First-principles data

With r2SCAN, we obtain for Ca₂SnIrO₆ [P2₁/c, No. 14] (remark: without LO-TO splitting) a maximum zone-center phonon frequency (no LO-TO splitting) of 711 cm^-1. Calculations on HfO2 [Pca21] with r2SCAN (remark: without LO-TO splitting) yield a maximum zone-center phonon frequency (no LO-TO splitting) of 742 cm^-1. Measurements on HfO2 (monoclinic, P21/c) find a highest zone-centre phonon of 774 cm⁻¹ (highest Raman-active mode, Raman spectroscopy). Calculations on CrMoO₄ [I4₁md, No. 109] with r²SCAN+U (remark: without LO-TO splitting) yield a maximum zone-center phonon frequency (no LO-TO splitting) of 792 cm^-1. With r²SCAN+rVV10, we obtain for Sn₂WO₅ [P2₁/c, No. 14] (remark: without LO-TO splitting) a maximum zone-center phonon frequency (no LO-TO splitting) of 942 cm^-1. Calculations on Ag₇In [Fm3̄m, No. 225] with r2SCAN (remark: without LO-TO splitting) yield a maximum zone-center phonon frequency (no LO-TO splitting) of 165 cm^-1. Calculations on BaCoCr2O8 [C2/m] with r²SCAN+U (remark: has imaginary modes; without LO-TO splitting) yield a maximum zone-center phonon frequency (no LO-TO splitting) of 978 cm^-1. Calculations on Sc₅Si₃ [P6₃/mcm, No. 193] with r2SCAN (remark: without LO-TO splitting) yield a maximum zone-center phonon frequency (no LO-TO splitting) of 348 cm^-1. With r²SCAN+U, we obtain for MgFeGeO4 [Imma] (remark: without LO-TO splitting) a maximum zone-center phonon frequency (no LO-TO splitting) of 749 cm^-1. With r²SCAN+rVV10, we obtain for AuBrF6 [P21] (remark: without LO-TO splitting) a maximum zone-center phonon frequency (no LO-TO splitting) of 641 cm^-1. Calculations on BSeF [R3m, No. 160] with r²SCAN+rVV10 (remark: without LO-TO splitting) yield a maximum zone-center phonon frequency (no LO-TO splitting) of 1229 cm^-1. With r2SCAN, we obtain for Sr₆Al₇O₁₆ [I4̄3d, No. 220] (remark: without LO-TO splitting) a maximum zone-center phonon frequency (no LO-TO splitting) of 893 cm^-1. With r2SCAN, we obtain for SrMoN₃ [P1, No. 1] (remark: without LO-TO splitting) a maximum zone-center phonon frequency (no LO-TO splitting) of 976 cm^-1. With r²SCAN+rVV10, we obtain for Ba₂InAsS₅ [Cmc2₁, No. 36] (remark: has imaginary modes; without LO-TO splitting) a maximum zone-center phonon frequency (no LO-TO splitting) of 366 cm^-1. Calculations on BaMo₃Te₃ [P6₃/m, No. 176] with r²SCAN+rVV10 (remark: without LO-TO splitting) yield a maximum zone-center phonon frequency (no LO-TO splitting) of 265 cm^-1. With r²SCAN+rVV10, we obtain for Sr5Se7 [P-1] (remark: without LO-TO splitting) a maximum zone-center phonon frequency (no LO-TO splitting) of 255 cm^-1. Calculations on BaIn2P2 [P63/mmc] with r²SCAN+rVV10 (remark: without LO-TO splitting) yield a maximum zone-center phonon frequency (no LO-TO splitting) of 274 cm^-1.